First-principles data

Within HSE06 on r2SCAN geometries, an In atom (bonded to 6 O at 2.09 to 2.39 Å) in In-Ga-O in the amorphous phase (In:Ga at. ratio 1:2) (quenched, defect-free, sample ID 4) (remark: such values missed their lab check, which had only other elements; a learned potential made the glass) is found to have a quadrupole coupling C_Q of ¹¹⁵In of 237 MHz.